Calculated properties

tetragonal Ba₃In₂O₆ (space group I4/mmm, no. 139) (-0.8% biaxial strain parallel to (100)) was studied in LDA, where its hole mass (harmonic mean over directions) equals 0.997 m_e. cubic Mg₃O₄Zn (space group Pm-3m, no. 221) was studied in PBEsol (remark: doubtful), where its hole mass (harmonic mean over directions) equals 0.940 m_e. Hf3InN4 (space group Pm-3m) was studied in PBEsol (remark: without LO-TO splitting), where its top optical phonon equals 474 cm⁻¹. paraelectric antimony sulfide iodide (ε_[010] = -1.2%, uniaxial) was studied in r²SCAN+D3(BJ), where its energy relative to the unstrained cell equals 0.769 meV/atom and its uniaxial stress, positive in tension equals -0.672 GPa.